Computed values

ZrSeF2 [I4/mmm] was studied in r²SCAN+rVV10, where its net magnetization equals 0.00 μ_B/atom.

Within r2SCAN, the Mn$_{2}$Pd$_{6}$B (101) surface [P4/mmm] is found to have a workfunction of 4.47 eV.

Within r²SCAN+rVV10, MgSnSb$_{2}$ [P$\bar{4}$m2] is found to have a net magnetization of 0.00 μ_B/atom.

Within r²SCAN+rVV10, BiO$_{2}$ (bismuth dioxide) [C2/c] is found to have a mass density of 9.54 g/cm3 and a cohesive energy of 3.92 eV per atom.

K$_{2}$Se$_{2}$O$_{7}$ [C2] was studied in r2SCAN, where its net magnetization equals 0.00 μ_B/atom.

Zr$_{3}$Co$_{3}$GaGe$_{2}$ [P$\bar{6}$2m] was studied in r2SCAN, where its ΔH$_{f}$ equals -0.65 eV per atom.

Ba$_{4}$Sb$_{2}$O$_{9}$ [P2$_{1}$/c] (start: r²SCAN) was studied in G0W0@r²SCAN, where its minimum direct G0W0 band gap (r2SCAN starting point) equals 4.25 eV and its difference between the direct and fundamental band gaps (G0W0 from r2SCAN) equals 0.00 eV.

AuCAs [Pm] was studied in r²SCAN+rVV10, where its net magnetization equals 0.00 μ_B/atom.

Within r²SCANh, CeSc(BH$_{4}$)$_{6}$ [Fm$\bar{3}$] (remark: the magnetic order is undecided) is found to have a max. atomic moment of 0.96 μ_B, a magnetic polarization J of 0.04 T and an energetic preference for ferromagnetism over the lowest-lying alternative ordering of 0.0 meV per magnetic atom.

Within r²SCAN+rVV10, Ga$_{3}$Se$_{4}$ [P2/c] is found to have a ΔH$_{f}$ of -0.66 eV per atom.

Within r2SCAN, LaHf$_{4}$Mo$_{2}$ [C2/m] is found to have a ΔH$_{f}$ of 0.00 eV per atom.

LaCrS$_{3}$ [Pnma] was studied in r2SCAN, where its mean atomic volume equals 19.8 Å³ per atom.

MnRuSb$_{2}$ [P$\bar{3}$m1] was studied in r²SCAN+rVV10, where its mass density equals 8.35 g/cm3, its cohesive energy equals 4.17 eV per atom and its DOS at the Fermi level equals 0.365 per eV per atom.

Within r2SCAN, the WNiB (101) surface [Pnma] (non-spin-polarized) is found to have a workfunction of 5.00 eV.

Within HSE06, Li$_{4}$C$_{3}$ [C2/m] is found to have a calculated energy band gap of 1.62 eV.

GeN [P2$_{1}$/m] was studied in r2SCAN, where its mean atomic volume equals 13.7 Å³ per atom.

Zr$_{4}$V$_{3}$CrAs$_{4}$ [P4/mmm] was studied in PBEsol+DMFT at 600 K with a fixed double counting, where its smaller of the magnetic-ion shares of the valence and conduction band edge states in DMFT, taken as 0 when no gap exists or a wide band sets it equals 0.00 %.

Within r2SCAN, Ca$_{3}$SiSe$_{5}$ [Pbcm] is found to have a mass density of 3.62 g/cm3, an E$_{compound}$ − E$_{competing}$ phases of 41 meV/atom and a cohesive energy of 4.30 eV per atom.

SrLa$_{4}$Ge$_{2}$BiO [I4/mcm] was studied in r2SCAN, where its ΔH$_{f}$ equals -1.49 eV per atom.

Within r²SCAN+U, Fe$_{12}$V$_{5}$O$_{26}$(PO$_{4}$) [C2] is found to have a maximum altermagnetic spin splitting of 0.16 eV, an average AM spin splitting of 0.033 eV and an energy of the lowest non-altermagnetic order relative to the lowest altermagnetic order of 10.7 meV per magnetic atom.

Ti2SiN4 [Pnma] was studied in r2SCAN, where its ΔH$_{f}$ equals -1.40 eV per atom.

Th$_{3}$SeS$_{2}$ [P$\bar{3}$m1] was studied in LDA, where its ΔH$_{f}$ equals -1.89 eV per atom.

Zn$_{3}$TeS$_{2}$ [Cc] was studied in r2SCAN, where its mass density equals 4.82 g/cm3, its E$_{compound}$ − E$_{competing}$ phases equals 42 meV/atom and its cohesive energy equals 2.90 eV per atom.

the V$_{12}$Cu$_{3}$Ga$_{5}$N$_{4}$ (12$\bar{3}$2) surface [R3] was studied in r2SCAN, where its surface energy per unit area equals 2.60 J/m².